DFT results

We ran PBEsol on the (001) surface of Co4Pt3 in I4/mmm (12.5 Å film) and found that its work function is 5.62 eV. When the (100) surface of tetragonal Cu2Pd5Hf in I4/mmm (4.0 Å film) is calculated with HSE06, the work function is 4.67 eV. When an As(Te) center (site 2 of 3) in a sheet of Bi2Te3 (1 in 18) is calculated with r2SCAN, the work function is 5.35 eV. We ran PBEsol on a neutral Hf-on-Te antisite (next to 1 Hf and 2 Zr) in a sheet of HfZrS2Te2 (36-atom cell) (remark: doubtful) and found that its work function is 4.61 eV. We ran HSE06 on the (100) surface of CaCuAl in I4/mmm (6.5 Å film) (remark: doubtful) and found that its work function is 3.34 eV. When the (11-20) surface of CrTiSiN in R3m (5.8 Å film) is calculated with HISS, the work function is 3.40 eV. When the (001) surface of orthorhombic In6Ti5 in Immm (13.2 Å film) is calculated with OFR2, the work function is 3.90 eV. We ran PBEsol on the (110) surface of tetragonal AuMgBa2 in P4/mmm (5.7 Å film) and found that its work function is 2.28 eV. We ran HSE06 on the (110) surface of monoclinic Au4Ca3Ge2 in C2/m (8.2 Å film) and found that its work function is 3.42 eV. When the (010) surface of orthorhombic Ga2La5 in Ibam (15.0 Å film) is calculated with HSE06, the work function is 2.55 eV. When the (110) surface of tetragonal Al5Cu3NiCo in P4mm (8.2 Å film) is calculated with PBEsol, the work function is 4.72 eV. We ran HISS on the (110) surface of tetragonal AlSc5Mg4 in P4/mmm (5.0 Å film) and found that its work function is 3.65 eV. We ran vdW-DF-cx on the (010) surface of IrSn4 in Ccce (23.0 Å film) and found that its work function is 4.25 eV. When a (001) film of Pd4PtRh (about 13 Å thick (on the ordered crystal's own axes)) is calculated with vdW-DF-C09, the work function is 4.90 eV. When the (001) surface of orthorhombic IrTa in Pmma (9.6 Å film) is calculated with PBEsol, the work function is 4.32 eV. We ran PBEsol on the (001) surface of orthorhombic Rh6VTi5 in Immm (12.1 Å film) and found that its work function is 4.37 eV. When the (11-20) surface of hexagonal GaCuMn in P-6m2 (4.1 Å film) is calculated with HSE06, the work function is 4.36 eV. When the (110) surface of Nb5IrRh4 in P4/mmm (8.0 Å film) is calculated with GAM, the work function is 4.16 eV. When the (010) surface of W3Mo2Ni in Amm2 (9.7 Å film) is calculated with PBEsol, the work function is 4.29 eV. When the (110) surface of MgAu8Ga2 in C2/m (7.7 Å film) is calculated with r2SCAN, the work function is 4.92 eV. When the (010) surface of orthorhombic NiHfSi3 in Cmmm (10.1 Å film) is calculated with LDA, the work function is 5.45 eV. We ran PBEsol on the (10-10) surface of hexagonal Rh3HfGe2 in P63/mmc (3.7 Å film) and found that its work function is 4.61 eV. We ran r2SCAN on the (11-20) surface of trigonal Ti3HfC2As2 in P3m1 (8.0 Å film) and found that its work function is 4.21 eV. We ran HSE06 on the (110) surface of Pd5Sn in Cmme (4.5 Å film) and found that its work function is 4.97 eV. We ran r2SCAN on a (100) film of AlNiRhY2 (about 8 Å thick (on the ordered crystal's own axes)) and found that its work function is 3.52 eV. We ran PBEsol on the (001) surface of Mg2YGa4 in C2/c (8.6 Å film) and found that its work function is 3.93 eV. We ran LDA on the (11-20) surface of rhombohedral AgAuMgBa in R3m (7.1 Å film) and found that its work function is 2.76 eV. When the (10-11) surface of rhombohedral NbLa6O12 in R-3 (13.2 Å film) is calculated with HSE06, the work function is 5.69 eV. When the (010) surface of orthorhombic Mo8W3Nb in Cmmm (4.7 Å film) is calculated with r2SCAN, the work function is 3.99 eV. When the (100) surface of TaNiSi in Pnma (9.2 Å film) is calculated with PBEsol, the work function is 4.91 eV. When the (11-20) surface of Ag6Al in R-3 (11.3 Å film) is calculated with LDA, the work function is 4.58 eV. When the (10-10) surface of hexagonal FeTiP in P-62m (5.1 Å film) is calculated with PBEsol, the work function is 3.63 eV.